{"formula": "thortveitite-type Sc2Ge2O7", "case": "Ru_Ge, 1-in-6 replacement", "xc": "HSEsol", "theoretical width of the largest electronic gap close to EF [eV]": 2.760, "theoretical electronic gap between occupied and empty levels [eV]": 2.760}
{"formula": "Ti2Mo5", "sg": "R-3m", "case": "(0001) surface, 19.1 Å film", "xc": "DFT (r2SCAN)", "work function Φ [eV]": 3.95}
{"formula": "CaCo2P2", "sg": "I4/mmm", "xc": "PET-OMat-S (machine-learned potential)", "cell volume per atom [Å^3/atom]": 14.2}
{"formula": "ThIrSi3", "sg": "I4mm", "case": "(100) surface, 6.4 Å film", "xc": "TASK", "work function Φ [eV]": 3.83}
{"formula": "SnGeTe2", "sg": "C2", "case": "Tl_Sn (site 2 of 3), 1-in-9 replacement", "xc": "revTPSS", "remark": "doubtful: it includes the strain energy of another functional's geometry", "substitution energy [eV]": -0.01}
{"formula": "SiSn", "sg": "Pmna", "case": "(100) surface, 6.3 Å film, hydrogen-capped", "xc": "DFT (r2SCAN)", "CBM depth below vacuum [eV]": 3.55}
{"formula": "Ca5Al4", "sg": "C2/m", "case": "neutral V_Al (next to 1 Al), supercell of 36 atoms, under aluminum-rich conditions", "xc": "DFT (LDA)", "remark": "doubtful: it includes the strain energy of another functional's geometry", "ΔEf [eV]": 0.86}
{"formula": "CsCrSe2", "sg": "R-3m", "case": "Sb_Se, 1-in-14 replacement", "xc": "DFT (r2SCAN)", "cell length a [Å]": 3.942, "c-axis length [Å]": 24.04, "mean dopant–neighbour distance over the 3 closest atoms [Å]": 2.730, "lattice volume change on a per-atom basis [%]": 2.029}
{"formula": "Gd3Cu3Sb4", "sg": "I-43d", "case": "neutral Gd vacancy, 40-atom cell", "xc": "r2SCAN50", "maximum spin magnetic moment on a single atom [μB]": 7.122}
{"formula": "Co5Ni3Ag2", "sg": "P3m1", "case": "Rh_Co (site 5 of 5), with 20% rhodium", "xc": "DFT (LDA)", "average DOS within approximately ±0.4 eV of the Fermi level [states/eV per atom]": 1.902, "spin polarization near the Fermi level [%]": -16.18, "net spin magnetisation per cell [μB]": 3.64, "maximum spin magnetic moment on a single atom [μB]": 1.878}
{"formula": "Ti4MoAl3", "sg": "Cm", "case": "Pb_Al (next to 4 Al, 2 Mo and 6 Ti), 1-in-15 replacement", "xc": "DFT (r2SCAN)", "average DOS within approximately ±0.4 eV of the Fermi level [states/eV per atom]": 0.769}
{"formula": "Pt3Sn4", "sg": "R-3m", "case": "neutral V_Sn (6-fold site), 28-atom host supercell", "xc": "DFT (r2SCAN)", "average outward breathing displacement of the defect's nearest neighbours [Å]": 0.092, "max. displacement of host atoms [Å]": 0.122}